Compound & Space group & System & Functional & Remark & Result \\
\hline
one I-for-Sc substitution 2.6 Å deep in ScSi(010) with Sc termination & - & axes c < a < b & RPBE on rescaled rev-vdW-DF2 geometries & the same calculation in rev-vdW-DF2 missed its lab check on pure metals & E_sub (I from HI(g) − ½H2(g), Sc to Sc(s)) 4.33 eV \\
Th diffusion along the Σ3(112)[1-10] symmetric tilt GB in fcc Ir & - & - & r²SCAN & this method missed its lab check & energy change on segregation from the lowest-energy site in bulk Ir (negative if energetically favourable) -2.19 eV \\
c-Si & - & Sb substitutional neighboring the C interstitial, net spin 1 μB at charge 0 and 0 μB at charge -1 & r²SCAN & one charge would lose its carrier to a band; such values missed their lab check & ΔE_rel at q = 0, initial geometry q = -1 0.15 eV; Huang–Rhys factor in charge state 0, starting from the geometry of charge state -1 12; ħΩ (charge 0, 0/-1 configuration coordinate) 13 meV; ΔE_rel at q = -1, initial geometry q = 0 0.12 eV; Huang–Rhys factor in charge state -1, starting from the geometry of charge state 0 8.6; ħΩ (charge -1, 0/-1 configuration coordinate) 14 meV \\
W & Pm-3n & interstitial Li (Li_i) diffusion & r²SCAN & this method missed its lab check & height of the highest saddle point above the substitutional configuration of the diffusing atom 3.57 eV \\
substitutional sodium on an titanium site in a-TiB2 & - & mean over sites & PBEsol on r2SCAN geometries & not checked against measurements; a learned potential made the glass & ΔE_sub, reference: bulk Na, bulk Ti 3.87 eV \\
theta-Al2O3 & - & substitutional N on the O site, on the O site with 3 Al neighbours at a mean 1.83 Å, net spin 1 μB at charge +2 and 0 μB at charge +1, in a metastable form at charge +1 & HSE & - & ΔQ (+2/+1) 2.76 amu^½ Å; peak atomic displacement for the +2/+1 charge-state pair 0.40 Å \\
amine-functionalized monoclinic HfO2(001) bearing 3.8 bridging NH2 and 3.8 bridging OH groups per square nanometer & - & O atom (bonded to 2 O) of intact adsorbed O3, coverage 0.95 per nm² & r2SCAN ΔSCF on r2SCAN+rVV10 geometries & its lab check passed, but had no case like this; the surface is metastable, as it has a lower form; at best metastable, as a reacted form is lower; a bond of the surface opens; less sure, as electrons probably drifted into a level that the hole pulls down & BE(O 1s) relative to E_vac of the surface prior to adsorption (single-line experimental calibration) 538.71 eV; O 1s chemical shift referenced to the substrate's own O 1s line 4.00 eV; O 1s XPS shift due to final-state effects, measured from the substrate's own peak 0.87 eV \\
reaction MoO2(acac)2* → MoO2(CH3C(O)CHC(CH2)O)(acac)* + H* on Mo(321) precovered with 1.2 acac per nm² & - & 1.67 nm² cell, acac: acetylacetonate & r2SCAN+rVV10//rev-vdW-DF2 & the same calculation in rev-vdW-DF2 missed its lab check on clean surfaces' barriers & Ea from the adsorbed reactant 1.03 eV; ETS − E(gas-phase reactant) -5.96 eV \\
interstitial H near the interface of amorphous Y2O3 on amorphous SiO2 & - & 2.0 Å into the amorphous SiO2 from interface 1, bonded to 1 O at charge +1, bonded to 1 Si at charge -1 & TASK & one site in one model; a metastable level in HSE06; includes a wider rearrangement of the stack; the H stays a proton, with its electrons on the stack's own atoms; not converged with the cell's size; the same calculation in HSE06 missed its lab check & ε(0/-1) − E_VBM, a-Y2O3 0.60 eV \\
gaseous CoCp(N2) & - & name: (cyclopentadienyl)(dinitrogen)cobalt & CCSD(T)//ωB97X-D3(BJ) & - & vertical IP 7.07 eV \\
wurtzite GaN & - & Ru interstitial, charge +1, spin 1/2, about Cs symmetry, nucleus: Ga with 4 N at 1.84 to 2.14 Å and 1 Ru at 2.28 Å, 2.28 Å from the atom with the most spin, mean of 2 alike & r2SCAN on HSE06 geometries & this charge is never the stable one & ⁶⁹Ga nuclear quadrupole coupling eQV_zz/h -68.5 MHz; spin density integrated over the atom's Voronoi cell 0.002 electrons \\
amorphous phase of In-Ga-Zn-O with 10:1:1 cation stoichiometry & - & O atom (bonded to 3 In and 1 Zn; 3.84 Å from the defect) at interstitial H (charge -1; as a hydroxyl; nearest metals In at 2.4 Å, In at 2.7 Å, In at 2.8 Å, Ga at 2.9 Å and In at 3.4 Å) & r²SCAN & such values missed their lab check; a learned potential made the glass; the structure isn't a minimum in HSE06; it may ionize in a larger cell; metals trap two of the electrons, and in HSE06 such forms are almost never as stable as charge +1; includes a lasting rearrangement of the glass & ¹⁷O quadrupole coupling constant (C_Q) 3.55 MHz; EFG asymmetry parameter η 0.41 \\
gas-phase reaction of MoBr4 with CH3CH(CH3)OH to form Mo(CH3CH(CH3)O)Br3 by proton transfer and HBr elimination & - & - & transition-state theory with Eckart tunneling on r2SCAN-D4//ωB97X-D3(BJ) & the same calculation in ωB97M-V missed its lab check on rates & common logarithm of the high-pressure limiting rate coefficient in cm³ molecule⁻¹ s⁻¹ at 100 °C -14.5; common logarithm of the high-pressure limiting rate coefficient in cm³ molecule⁻¹ s⁻¹ at 200 °C -14.5; common logarithm of the high-pressure limiting rate coefficient in cm³ molecule⁻¹ s⁻¹ at 300 °C -14.5; common logarithm of the high-pressure limiting rate coefficient in cm³ molecule⁻¹ s⁻¹ at 400 °C -14.5 \\
substrate-free cubic CeO2 film (Fm-3m fluorite phase, (110) orientation, 8 cation layers) & - & with 1 × (3 O replaced by 2 N) on each face per 42 Å² cell & r2SCAN+rVV10 & not checked against measurements & specific surface energy (mean of both faces, relative to the crystal and free NH3 and H2O at 0 K) 3.5 J/m²; energy relative to the bulk cubic (fluorite, Fm-3m) phase and free NH3 and H2O at 0 K 1139.7 meV per cation; energy of the substituted film plus released H2O minus that of the bare film plus consumed NH3, per 3 O replaced by 2 N 5.388 eV; magnitude of the vacuum potential step across the slab 0.00 eV; ionisation energy minus that of the adsorbate-free film (taken from the bulk valence band edge, mean of both sides) -0.68 eV \\
beta-Ga2O3 & C2/m & substitutional S on the O site, charge +3, spin 1/2, on the O site with 3 Ga at a mean 1.91 Å, about C1 symmetry, nucleus: O with 3 Ga at 1.86 to 1.98 Å, 2.7 Å from the atom with the most spin & HSE & this charge is never the stable one & ¹⁷O isotropic hyperfine coupling constant -17.0 MHz; anisotropic ¹⁷O hyperfine coupling constant b (A∥ = a + 2b) -12.0 MHz; electric quadrupole interaction constant eQV_zz/h of O-17 4.16 MHz; EFG asymmetry parameter η 0.84; spin density integrated over the atom's Voronoi cell 0.071 electrons; s-orbital spin population in the atom's PAW sphere 0.003 electrons \\
a-InZnO (In:Zn = 1:1) & - & O atom (bonded to 2 In and 2 Zn; 2.92 Å from the defect) at an O vacancy (charge 0; the missing O was bonded to 3 In and 1 Zn; nearest metals Zn at 1.6 Å, In at 2.0 Å, In at 2.0 Å, In at 2.9 Å and In at 3.1 Å) & r²SCAN & not checked against measurements; a learned potential made the glass; with the core hole its sign may differ & initial-state O 1s binding energy relative to the average for oxygen in the defect-free film -0.13 eV; defect-induced initial-state shift in the O 1s binding energy of the same atom 0.20 eV \\
interstitial O in amorphous Ga-Zn oxide (Ga:Zn = 1:2) & - & at a site where it rests at charge 0 as a peroxide ion, with O bonded to Ga at 1.94 Å, Ga at 1.94 Å, and O bonded to Zn at 2.05 Å, Zn at 2.06 Å & HSE & a learned potential made the glass; not checked against measurements, and a related check on crystals missed; one site in one model; a lower form exists; includes a lasting rearrangement of the glass & charge-state transition level (0/2−) referenced to the VBM 1.23 eV \\
HfZrO4 & Pc & substitutional Cr on the Hf site, polar orthorhombic phase, Hf and Zr in alternate (001) planes, charge +1, spin 1/2, about C1 symmetry, nucleus: O with 1 Cr at 1.83 Å, 1 Hf at 2.09 Å and 1 Zr at 2.24 Å, 1.83 Å from the atom with the most spin & HSE & may be spin-contaminated & ¹⁷O principal hyperfine coupling constant (smallest in magnitude) -6.76 MHz; intermediate-magnitude principal value of the ¹⁷O hyperfine tensor 7.35 MHz; largest-magnitude principal value of the ¹⁷O hyperfine tensor 12.5 MHz; core spin-polarisation contribution to A_iso(¹⁷O) -1.23 MHz \\
amorphous SiO2 surface model (OH coverage = 4.1 nm⁻²) & - & band of the Hf-N stretch of N bonded to two C and Hf (one mode per cell) at the reacting site after the step (O)2Hf(NEtMe)2* + H2O → (O)2Hf(NEtMe)(OH)* + HNEtMe (earlier: Hf(NEtMe)4 binds at O-H and loses NEtMe as HNEtMe, then the grafted group loses NEtMe as HNEtMe to another O-H), 1.5 nm² cell & r2SCAN+rVV10 & not checked against measurements; one small patch, and a learned potential made the glass; the product may have lower forms; less sure, as it couples to atoms that were held & IIR per cell (E ⊥ surface) 0.2 km/mol \\
A-type La2O3 & - & substitutional F on the O site neighboring a missing La atom, charge -3, spin 1/2, on the O site with 4 La at a mean 2.39 Å, about Cs symmetry, nucleus: La with 7 O at 2.33 to 2.70 Å, 3.87 Å from the atom with the most spin, mean of 2 alike & HSE & - & spin density integrated over the atom's Voronoi cell 0.005 electrons; d-projected spin magnetization within the atom's PAW sphere 0.003 electrons; f-orbital spin population in the atom's PAW sphere 0.002 electrons \\
hafnon (HfSiO4) & - & substitutional Fe on the Hf site, net spin 6 μB at charge 0 and 5 μB at charge -1 & r²SCAN & the spin is unsure; from an extrapolated curve; such barriers missed their lab check, and real ones can be far lower & classical barrier for hole capture at charge state -1 (configuration-coordinate diagram) 0.04 eV; Marcus activation energy for hole capture by the defect in charge state -1 0.04 eV \\
O vacancy near the interface of ZrO2/SiO2 on Si(001) & - & 0.1 Å into the amorphous ZrO2 from interface 3, the second interface of SiO2 with ZrO2, at a site bonded to 1 Si + 2 Zr & HSE & one site in one model; a metastable level; a lower structure may be missing; this method missed its lab check & trap energy ET − EV for the +2/+1 transition, referenced to the Si valence band 1.10 eV; energy from the +2/+1 defect level up to the conduction band minimum of silicon 0.03 eV; ε(+2/+1) − E_VBM, a-ZrO2 4.39 eV; CTL (+2/+1) depth below the a-ZrO2 CBM 0.67 eV; ε(+2/+1) − E_VBM, a-SiO2 4.95 eV; CTL (+2/+1) depth below the a-SiO2 CBM 2.53 eV \\
thermal ALD of NiAl on Al-terminated NiAl(100) using Ni(CH2CHCH2)2 and then AlH(CH3)2 & - & doses: 10 Pa for 2 s then 100 Pa for 10 s, with 5 s purges & a mean-field microkinetic model on optB88-vdW//rev-vdW-DF2 (worse than guessing on published processes) & this model missed its lab check; growth from the precursor alone may be false; the model has no sink for the precursor's carbon, so any that stays limits growth; saturation is unsure, as dense layers rebuild the surface; the cycles deposit an excess of the co-reactant's metal, with solid C favoured; the co-reactant alone keeps depositing its own metal; not yet steady & net areal density of Al atoms added per cycle at 200 °C 340 atoms/nm²; net areal density of Ni atoms added per cycle at 200 °C 0.00 atoms/nm²; net areal density of Al atoms added per cycle at 300 °C 7900 atoms/nm²; net areal density of Ni atoms added per cycle at 300 °C 0.00 atoms/nm² \\
anatase TiO2 with 2 Ga for Ti and 1 O vacancy in 24 formula units & - & lowest arrangement found, stress-free, space group Pm, the ideal anatase cell's axes a ≤ b & PBEsol on r2SCAN+rVV10 geometries & not checked against measurements & average Born effective charge of Ti along the a axis 6.34 e; mean Ti BEC along b 6.22 e; Born effective charge along c averaged over all Ti ions 5.61 e; average Born effective charge of Ga along the a axis 4.32 e; mean Ga BEC along b 2.84 e; Born effective charge along c averaged over all Ga ions 3.74 e \\